- NaCaScF$_{6}$ (P3): DFT (r2SCAN) formation energy -3.96 eV atom⁻¹
- Mg$_{2}$Rh (C2/c): r2SCAN+SOC formation energy -0.34 eV atom⁻¹
- Mg$_{3}$HgZn$_{4}$S$_{8}$ (P3m1): hybrid DFT (HSE06) (remark: doubtful: it includes the strain energy of another functional's geometry) formation energy -1.09 eV atom⁻¹
- Sr$_{2}$PtZn (R3m): hybrid DFT (HSE06) (remark: doubtful: it includes the strain energy of another functional's geometry) formation energy -0.62 eV atom⁻¹
- W$_{2}$HfSi$_{2}$C$_{5}$ (P3m1): optB88-vdW formation energy 0.19 eV atom⁻¹
- FePt$_{2}$Ni (P4/mmm): optPBE-vdW formation energy -0.20 eV atom⁻¹
- strontium orthogermanate (P2$_{1}$/m): hybrid DFT (HSE06) (remark: doubtful: it includes the strain energy of another functional's geometry) formation energy -2.56 eV atom⁻¹
- Hg$_{2}$Be$_{3}$S$_{2}$Te$_{3}$ (Imm2): PET-MAD-S 1.6 (machine-learned potential) formation energy -0.44 eV atom⁻¹